First-principles data

| compound | symmetry | functional | relaxation strain of the exfoliated layer [%] | bulk interlayer spacing [angstrom] | shortest interlayer contact distance d$_{min}$ [angstrom] |
|---|---|---|---|---|---|
| V$_2$CTe$_2$ | P$\bar{3}$m1, trigonal | r2SCAN+rVV10 | 0.0 | 9.54 | 4.11 |